three-coordinate N bonded to three Ge atoms in place of a dangling-bond Ge near the SiO2/Ge(001) boundary (1.0 Å from interface 2 on the Ge side) was studied in DFT (r2SCAN) (remark: one site in one model; shallow levels aren't counted), where its defect charge stable across the Ge bandgap equals 0.00 e. the aqueous cleavage of the Si-C bond of Si(OH)3-CH3 (a cluster model of a low-k organosilicate) by OH⁻ (no further explicit waters, etchant at 1 mol/L, associative path) was studied in PBE0-D3(BJ)/SMD//B3LYP-D4 (remark: this method missed its lab check; B3LYP-D4 and ωB97M-V disagree, so the saddle may be misplaced; with so few waters the barrier may be far off), where its free energy of activation ΔG_act (25 °C, max. rise from reactants or any prior minimum) equals 114.8 kJ/mol and its log10 of the pseudo-first-order Eyring rate constant per bond in s⁻¹ at 25 °C and 1 mol/L etchant equals -7.3. Within RPBE//rev-vdW-DF2, SiHI2 adsorbed on the silicon-terminated (112) face of tetragonal WSi2 already carrying 14.5 silicon adatoms per square nanometer (in-plane cell area 1.24 nm²) (remark: the same calculation in rev-vdW-DF2 missed its lab check on clean surfaces; an adsorbed state may be short-lived; the search may have missed a lower arrangement of the layer) is found to have a formation energy (gas-phase references: HI, SiH4, H2) of -1.72 eV and a coverage-induced change in adsorption energy from the clean surface (positive if weaker) of 0.08 eV. Within DFT (r2SCAN), F at the (11-23)[1-100] symmetric tilt grain boundary in hcp Ru (substituting on the most compressed Ru site, one solute atom per 0.83 nm²) (remark: this method missed its lab check) is found to have a solute binding energy relative to a substitutional site in bulk Ru, negative if bound of -0.41 eV.